Calculations on tetragonal Ti4TaN4 (space group No. 87) with HISS yield a density of states within about 0.2 eV of the Fermi level of 0.266 states/eV per atom.

With DFT (PBEsol), we obtain for the (100) surface of MoCr3Rh4 (space group I4/mmm) (3.7 Å film) (remark: not the ground state) a density of states within about 0.2 eV of the Fermi level of 1.690 states/eV per atom and a largest spin moment on one atom of 2.699 μB.

Calculations on the (100) surface of LaPt2B2C (space group I4/mmm) (5.8 Å film) with r2SCAN+SOC yield a density of states within about 0.2 eV of the Fermi level of 0.481 states/eV per atom.

With OFR2, we obtain for tetragonal SrNi2Ga2 (space group No. 129) a density of states within about 0.2 eV of the Fermi level of 0.635 states/eV per atom.

Calculations on ω-Ti with SG4 yield a density of states within about 0.2 eV of the Fermi level of 0.991 states/eV per atom and a mean Fermi velocity of 2.220 10⁵ m/s.

With DFT (r2SCAN), we obtain for cubic YAgCuIn(110) surface (space group No. 216) (slab thickness = 9.5 Å) a density of states within about 0.2 eV of the Fermi level of 0.540 states/eV per atom.

Calculations on the (110) surface of Pd3Se (space group Cmcm) (9.1 Å film) with r2SCAN+SOC yield a density of states within about 0.2 eV of the Fermi level of 0.602 states/eV per atom.

Calculations on tetragonal YbAu2(110) surface (space group No. 139) (slab thickness = 7.8 Å) with SG4 (remark: doubtful) yield a density of states within about 0.2 eV of the Fermi level of 0.287 states/eV per atom.

With vdW-DF-cx, we obtain for tetragonal TiSiSb(100) surface (space group No. 129) (slab thickness = 10.8 Å) a density of states within about 0.2 eV of the Fermi level of 0.639 states/eV per atom.

Calculations on orthorhombic Zr2Co2Sn(100) surface (space group No. 65) (slab thickness = 5.8 Å) with v2-sregTM yield a density of states within about 0.2 eV of the Fermi level of 0.953 states/eV per atom.

With BEEF-vdW, we obtain for tetragonal ordered In0.5Ga0.5Bi (space group No. 122) a density of states within about 0.2 eV of the Fermi level of 0.092 states/eV per atom.

Calculations on a 2D sheet of monoclinic NbTi2Sn2S10 (space group No. 12) (2-layer) with r2SCAN+SOC (remark: doubtful: the cells may differ in a second way, such as a distortion that only some of them made, so their differences needn't come from the stated change) yield a density of states within about 0.2 eV of the Fermi level of 0.158 states/eV per atom.

Calculations on tetragonal Nb5In(110) surface (space group No. 123) (slab thickness = 7.2 Å) with hybrid DFT (HSE06) yield a density of states within about 0.2 eV of the Fermi level of 1.040 states/eV per atom.

Calculations on rhombohedral Fe3Ga2 (space group No. 166) with DFT (r2SCAN) yield a density of states within about 0.2 eV of the Fermi level of 0.586 states/eV per atom, a spin polarisation near the Fermi level of -50.88 % and a largest spin moment on one atom of 2.572 μB.

With DFT (PBEsol), we obtain for a (100) film of Ti2Nb3Ru5 (about 13 Å thick ({211} on the underlying cubic axes), with Ni for the outermost Ru) a density of states within about 0.2 eV of the Fermi level of 0.636 states/eV per atom.

With DFT (r2SCAN), we obtain for a (100) film of CeCoGe3 (about 11 Å thick) a density of states within about 0.2 eV of the Fermi level of 1.069 states/eV per atom.

With hybrid DFT (HSE06), we obtain for rhombohedral Mg2Sc2Ag3(0001) surface (space group No. 166) (slab thickness = 14.2 Å) a density of states within about 0.2 eV of the Fermi level of 0.554 states/eV per atom.

Calculations on the (110) surface of Ta3Nb4Mn (space group P4/mmm) (11.3 Å film) with hybrid DFT (HSE06) (remark: doubtful: the cells may be in different spin or electronic states, so their differences needn't come from the stated change) yield a density of states within about 0.2 eV of the Fermi level of 0.897 states/eV per atom.

With hybrid DFT (HSE06), we obtain for the (0001) surface of Ni3Ge2 (space group R-3m) (18.3 Å film) a density of states within about 0.2 eV of the Fermi level of 0.386 states/eV per atom.

With r2SCAN+rVV10, we obtain for tetragonal SrRuAgP(100) surface (space group No. 129) (slab thickness = 7.9 Å) a density of states within about 0.2 eV of the Fermi level of 0.586 states/eV per atom.

Calculations on tetragonal Ta2Mo3(110) surface (space group No. 123) (slab thickness = 6.7 Å) with r2SCAN+SOC yield a density of states within about 0.2 eV of the Fermi level of 0.965 states/eV per atom.

With DFT (PBEsol), we obtain for orthorhombic Y2GeSb(001) surface (space group No. 63) (slab thickness = 8.2 Å) a density of states within about 0.2 eV of the Fermi level of 0.554 states/eV per atom.

Calculations on AlB2-type ZrB2(10-11) surface (space group No. 191) (slab thickness = 12.9 Å) with DFT (r2SCAN) yield a density of states within about 0.2 eV of the Fermi level of 0.204 states/eV per atom.

Calculations on tetragonal Ir2PdSi2 (space group No. 127) with DFT (r2SCAN) yield a density of states within about 0.2 eV of the Fermi level of 0.319 states/eV per atom.

With DFT (r2SCAN), we obtain for the (101) surface of Ba2Rh (space group P42/mnm) (7.7 Å film) a density of states within about 0.2 eV of the Fermi level of 0.896 states/eV per atom.

Calculations on a (001) film of YScSb2 (about 8 Å thick ({110} on the underlying cubic axes), with Bi for the outermost Sb) with DFT (r2SCAN) yield a density of states within about 0.2 eV of the Fermi level of 0.316 states/eV per atom.

With DFT (PBEsol), we obtain for rhombohedral La6NbO12(10-11) surface (space group No. 148) (slab thickness = 13.2 Å) a density of states within about 0.2 eV of the Fermi level of 0.487 states/eV per atom.

With AM05, we obtain for the (110) surface of Zr2NbBi (space group P4/mmm) (10.4 Å film) a density of states within about 0.2 eV of the Fermi level of 0.867 states/eV per atom.

Calculations on tetragonal ordered FeGa0.2Al0.8(110) surface (space group No. 123) (slab thickness = 6.0 Å) with hybrid DFT (HSE06) yield a density of states within about 0.2 eV of the Fermi level of 0.207 states/eV per atom, a spin polarisation near the Fermi level of 18.66 % and a largest spin moment on one atom of 2.890 μB.

Calculations on a (100) thin film of MgZrSb (thickness: approx. 11 Å, indexing: ordered cell) with HSEsol yield a density of states within about 0.2 eV of the Fermi level of 0.326 states/eV per atom.

Calculations on hexagonal YNiIn (space group No. 189) with r2SCAN+rVV10 (remark: doubtful) yield a density of states within about 0.2 eV of the Fermi level of 0.709 states/eV per atom.

Calculations on tetragonal Zr5Fe4Co(110) surface (space group No. 123) (slab thickness = 4.4 Å) with hybrid DFT (HSE06) yield a density of states within about 0.2 eV of the Fermi level of 0.470 states/eV per atom, a spin polarisation near the Fermi level of -22.58 % and a largest spin moment on one atom of 2.906 μB.